{"compound": "TiMo2Si2C5", "space_group": "R3m", "system": "-1% isotropic strain within the (0001) plane", "method": "r2SCAN meta-GGA", "calculated band gap [eV]": 0.00}
{"compound": "Ti2Si2TeSe", "space_group": "P4mm", "system": "at the lattice parameters of Zr2Si2TeSe", "method": "sX-LDA", "calculated band gap [eV]": 0.00}
{"compound": "Al2BAs3", "space_group": "I-4m2", "method": "SCAN+rVV10", "calculated band gap [eV]": 1.06}
{"compound": "Ti2RhZn", "space_group": "Fm-3m", "system": "at the lattice parameters of Sc2RhZn", "method": "BLYP", "calculated band gap [eV]": 0.00}
{"compound": "In3Al2P2As3", "space_group": "R3m", "method": "GAM", "calculated band gap [eV]": 0.52}
{"compound": "MgAgCl3", "space_group": "R-3", "method": "r2SCAN+D3(BJ)", "calculated band gap [eV]": 3.68}
{"compound": "MgSc2InN", "space_group": "P4/mmm", "method": "HSE06 hybrid DFT", "calculated band gap [eV]": 0.00}
{"compound": "GeSi9", "space_group": "R3m", "method": "HSE06 hybrid DFT", "calculated band gap [eV]": 1.07}
{"compound": "CsKLuInCl6", "space_group": "R3", "method": "r2SCAN+D3(BJ)", "calculated band gap [eV]": 3.82}
{"compound": "Ge4SnSi2C", "space_group": "Pm", "method": "HSE12s", "calculated band gap [eV]": 0.00}
{"compound": "AlB2-type BaGa2", "method": "HSE12s", "calculated band gap [eV]": 0.00}
{"compound": "DyAu3Ga2", "space_group": "P6/mmm", "method": "LDA+U", "calculated band gap [eV]": 0.00}
{"compound": "KGeAs", "space_group": "P3m1", "method": "sX-LDA", "calculated band gap [eV]": 0.45}
{"compound": "Cs2PtF6", "space_group": "Fm-3m", "method": "HSE06 hybrid DFT", "calculated band gap [eV]": 5.04}
{"compound": "Cu4Zn2Si2Se5S3", "space_group": "P1", "system": "+2.25% [001]/[100] shear strain", "method": "GW (G0W0 from HSE06)", "calculated band gap [eV]": 2.18}
{"compound": "Hf3TeSe", "space_group": "Cmcm", "method": "DFT-LDA", "calculated band gap [eV]": 0.00}
{"compound": "KLi2Sb", "space_group": "R-3m", "method": "DFT-LDA", "calculated band gap [eV]": 0.66}
{"compound": "Ba6Sr2CaZn3", "space_group": "Cmm2", "method": "HISS+SOC", "calculated band gap [eV]": 0.00}
{"compound": "Ag2CdPbS2Se2", "space_group": "Fmm2", "method": "DFT-LDA", "calculated band gap [eV]": 0.00}
{"compound": "epsilon-Co3N", "system": "+1.5% axial strain along [0001] at fixed cross-section", "method": "HSE06 hybrid DFT", "remark": "doubtful: the cell isn't fully relaxed", "calculated band gap [eV]": 0.00}
{"compound": "Mg2ZnSeTe2", "space_group": "I-4m2", "method": "DFT-LDA", "calculated band gap [eV]": 1.48}
{"compound": "CrB-type VB", "system": "-2.4% strain applied along the [010] axis", "method": "HISS", "calculated band gap [eV]": 0.00, "measured": "unstrained VB (Cmcm): band gap = 0 eV (metallic, no gap)"}
{"compound": "Lu2CrO6", "space_group": "I-42m", "system": "+1.5% [110]/[001] shear strain", "method": "DSH", "calculated band gap [eV]": 4.83}
{"compound": "AgI", "space_group": "Fm-3m", "method": "HSEsol", "calculated band gap [eV]": 1.48, "measured": "AgI (phase not stated): band gap = 2.8 eV (298 K)"}
{"compound": "RbLiCdO2", "space_group": "C2/m", "method": "r2SCANh", "calculated band gap [eV]": 2.46}
{"compound": "Co4Al3Sn", "space_group": "P4/mmm", "system": "at the lattice parameters of Co4Al3Ge", "method": "PBEsol+DMFT", "calculated band gap [eV]": 0.00}
{"compound": "MgLa2TiO6", "space_group": "R-3", "method": "r2SCAN+D3(BJ)", "calculated band gap [eV]": 3.71}
{"compound": "tetragonal PbTiO3", "space_group": "P4mm", "system": "-1.2% uniaxial strain along [100]", "method": "HSE06 hybrid DFT", "calculated band gap [eV]": 3.01}
{"compound": "Al3GaN2AsP", "space_group": "Cm", "method": "vdW-DF-cx", "calculated band gap [eV]": 0.00}
{"compound": "AlB2N3", "space_group": "Imm2", "system": "-1% uniaxial strain along [010]", "method": "HSE06 hybrid DFT", "calculated band gap [eV]": 4.49}
{"compound": "AuCd-type MoPt", "system": "(010) biaxial strain, ε_∥ = -2.4%, ε_⊥ = 0", "method": "HSE06 hybrid DFT", "calculated band gap [eV]": 0.00}
{"compound": "CaAg2Se2", "space_group": "I4/mmm", "system": "at the lattice parameters of SrAg2Se2", "method": "HSE12s", "calculated band gap [eV]": 0.90}